DFT results

The (110) surface of Mg4Ni3 (C2/m) (11.4 Å film) was studied in AM05, where its electron work function equals 3.1 eV. Within MACE-MPA-0 (machine-learned potential), the (010) surface of Ni2Si (Pnma) (3.7 Å film) is found to have a surface energy γ of 2.0 J m⁻².